* amorphous Al2O3 surface with an OH density of 7.2 nm⁻², reaction O-H* + MoO2Br2 → O-MoO2Br* + HBr, supercell area of 1.11 nm²: ωB97M-V//r²SCAN+rVV10 (remark: not checked against measurements; one patch of a glass that a learned potential made; other bonds change too; the slab has a lower form) reaction energy (from the separated reactants to the adsorbed products) -1.48 eV, reaction energy (from the separated reactants to the separated products) -1.01 eV, desorption energy of the gaseous product 0.48 eV
* the reaction TiCl4* + SiCl3* → TiCl3* + SiCl4* on Si-terminated C54-TiSi2(111): r²SCAN+rVV10//rev-vdW-DF2 (remark: this method puts whole depositions too far uphill) reaction energy (each species adsorbed separately) 0.53 eV